Simulation summary

Q: What does hybrid DFT (HSE06) give for an O atom (bonded to 2 Hf at 2.08 to 2.22 Å and 2 Zr at 2.10 to 2.44 Å; 2.8 Å into the orthorhombic Hf0.5Zr0.5O2 from the interface) in a stack of amorphous Al2O3 with an orthorhombic Hf0.5Zr0.5O2(100) overlayer (remark: one small model of the interface; the alloy is an ordered stand-in)?
A: The O IAO charge (ground state) is -0.78 e.